Computed values

Task: estimate the RPBE result for diffusion of the pair of substitutional Cl and a vacancy on Si sites along the Σ3 (112)[1-10] symmetric tilt grain boundary in fluorite CoSi2 (remark: not checked against measurements).
Answer: segregation energy referenced to the identical defect in bulk CoSi₂ (negative values favor segregation) -1.47 eV